DFT results

formula & symmetry & theory & result \\
\hline
Sr$_{2}$MnCmO$_{6}$ & No. 14 & r2SCAN+U & absolute value of the nuclear quadrupole coupling constant of manganese 3.54 MHz; highest Mn NQR frequency 1.02 MHz \\
platinum zinc silicide (Pt$_{2}$ZnSi$_{2}$) & No. 12 & r²SCAN & elastic stiffness C11 250 GPa; elastic stiffness C12 93.6 GPa; elastic stiffness C13 101 GPa; elastic stiffness C22 356 GPa; elastic stiffness C23 115 GPa; elastic stiffness C33 235 GPa \\